{"formula": "Cs7NaSi8", "sg": "Pa-3", "xc": "r²SCAN", "average volume of cesium atoms by Bader partitioning [Å3]": 43.2, "average volume of sodium atoms by Bader partitioning [Å3]": 10.6, "average volume of silicon atoms by Bader partitioning [Å3]": 38.2}
{"formula": "monoclinic CaCoLa2O6", "sg": "P21/c", "xc": "r2SCAN+U", "average volume of calcium atoms by Bader partitioning [Å3]": 10.3, "average volume of lanthanum atoms by Bader partitioning [Å3]": 18.1, "average volume of cobalt atoms by Bader partitioning [Å3]": 6.7, "average volume of oxygen atoms by Bader partitioning [Å3]": 12.6}